| formula | system | method | remark | rise of the departing fragment (at 19.3 fs) [Å] | rise of the departing fragment (at 38.8 fs) [Å] | rise of the departing fragment (at 62.8 fs) [Å] | rise of the departing fragment (at 92.03 fs) [Å] | rise of the departing fragment (at 130.54 fs) [Å] | rise of the departing fragment (at 196.28 fs) [Å] |
|---|---|---|---|---|---|---|---|---|---|
| rearranged form of bare monoclinic HfO2(001), then modified (added HCl: 5.7 per nm²) | recoil ejection of HfCl2 from the surface, kick along the outward normal to the group HfCl2 as a whole with ligands that it shared with its neighbours, which has 5 Hf-O and 1 Cl-Hf bonds to the surface and whose Hf lies 2.20 Å below the highest atom, 1.06 nm² cell at 0 K, one trajectory after a recoil of 10.75 eV, the departing fragment being the kicked atoms with any ligands that hung on them, less any that have broken away | r2SCAN molecular dynamics | may be off, as the trajectory didn't conserve energy well | 0.54 | 1.01 | 1.52 | 2.01 | 2.50 | 3.00 |